crystal & case & functional & remark & E_seg at the most stable segregation site, relative to a substitutional site in bulk CuAl₂ (negative if bound) [eV] \\
\hline
phosphorus substituted for copper at the (101)[010] symmetrical tilt grain boundary in theta-CuAl₂ & 1 solute atom per 0.92 nm² & RPBE & not checked against measurements; a lower structure of the clean boundary exists; the solute relaxes over 1 Å off that site & 0.04 \\